Simulation summary

Task: estimate the PBEsol result for the Fe-Ni compound FeNi<sub>4</sub> (I4/m, no. 87).
Answer: e-ph-limited resistivity at room temperature, minimised over current direction 2.25 μΩ-cm, mean current spin polarization ⟨P⟩ (e-ph scattering only) 96 %, magnitude of the mean spin polarization P of the phonon-limited conductivity 96 % and largest phonon-limited transport spin polarisation along any direction 96 %

Task: estimate the r2SCAN result for CrB-type ZrSi (spin-orbit: if heavy).
Answer: e-ph-limited resistivity at room temperature, minimised over current direction 11.42 μΩ-cm, resistivity anisotropy ρ<sub>max</sub>/ρ<sub>min</sub> 1.31, Ziman resistivity ρ<sub>e</sub>-ph at T = 77 K (r²SCAN plus SOC correction, if any) 1.29 μΩ-cm, (1/ρ)(dρ/dT) of the phonon-limited resistivity at room temperature in r2SCAN with any SOC correction 0.403 % per K, Drude relaxation time at room temperature (r2SCAN, with any spin-orbit correction) 27.1 fs and r²SCAN intraband plasma frequency with spin-orbit coupling correction, if any 3.67 eV

Task: estimate the PBEsol result for holmium nickel carbide (HoNiC<sub>2</sub>) (Amm2, no. 38).
Answer: e-ph-limited resistivity at room temperature, minimised over current direction 35.56 μΩ-cm, resistivity anisotropy ρ<sub>max</sub>/ρ<sub>min</sub> 3.44, Ziman resistivity ρ<sub>e</sub>-ph at T = 77 K 8.91 μΩ-cm, phonon-limited (1/ρ)(dρ/dT) at room temperature 0.402 % per K, Drude relaxation time at room temperature 7.5 fs and ħω_p (PBEsol) 3.19 eV

Task: estimate the PBEsol result for the Fe-Co compound Fe<sub>2</sub>Co<sub>3</sub> (I4/mmm, no. 139).
Answer: e-ph-limited resistivity at room temperature, minimised over current direction 2.43 μΩ-cm, mean current spin polarization ⟨P⟩ (e-ph scattering only) 96 %, magnitude of the mean spin polarization P of the phonon-limited conductivity 96 % and largest phonon-limited transport spin polarisation along any direction 97 %

Task: estimate the PBEsol result for Sc2ZnB6 (Pbam, #55).
Answer: e-ph-limited resistivity at room temperature, minimised over current direction 8.33 μΩ-cm, resistivity anisotropy ρ<sub>max</sub>/ρ<sub>min</sub> 4.96, Ziman resistivity ρ<sub>e</sub>-ph at T = 77 K 0.74 μΩ-cm, phonon-limited (1/ρ)(dρ/dT) at room temperature 0.540 % per K, Drude relaxation time at room temperature 22.0 fs and ħω_p (PBEsol) 3.58 eV

Task: estimate the r2SCAN result for the Ni-Be-Ga compound Ni<sub>2</sub>BeGa (P4/mmm, no. 123) (spin-orbit: if heavy).
Answer: e-ph-limited resistivity at room temperature, minimised over current direction 5.24 μΩ-cm, resistivity anisotropy ρ<sub>max</sub>/ρ<sub>min</sub> 1.70, Ziman resistivity ρ<sub>e</sub>-ph at T = 77 K (r²SCAN plus SOC correction, if any) 0.87 μΩ-cm, (1/ρ)(dρ/dT) of the phonon-limited resistivity at room temperature in r2SCAN with any SOC correction 0.390 % per K, Drude relaxation time at room temperature (r2SCAN, with any spin-orbit correction) 18.0 fs and r²SCAN intraband plasma frequency with spin-orbit coupling correction, if any 6.14 eV

Q: What does PBEsol give for sodium calcium lanthanum nitride (Na<sub>5</sub>Ca<sub>2</sub>LaN<sub>2</sub>) (R-3m, no. 166)?
A: The e-ph-limited resistivity at room temperature, minimised over current direction is 6.62 μΩ-cm, the resistivity anisotropy ρ<sub>max</sub>/ρ<sub>min</sub> is 55.06, the Ziman resistivity ρ<sub>e</sub>-ph at T = 77 K is 1.58 μΩ-cm, the phonon-limited (1/ρ)(dρ/dT) at room temperature is 0.367 % per K, the Drude relaxation time at room temperature is 31.9 fs and the ħω_p (PBEsol) is 3.95 eV.

Task: estimate the PBEsol result for copper palladium telluride (CuPdTe<sub>2</sub>) (P-3m1, no. 164).
Answer: e-ph-limited resistivity at room temperature, minimised over current direction 13.56 μΩ-cm, resistivity anisotropy ρ<sub>max</sub>/ρ<sub>min</sub> 1.01, Ziman resistivity ρ<sub>e</sub>-ph at T = 77 K 2.77 μΩ-cm, phonon-limited (1/ρ)(dρ/dT) at room temperature 0.345 % per K, Drude relaxation time at room temperature 7.9 fs and ħω_p (PBEsol) 6.74 eV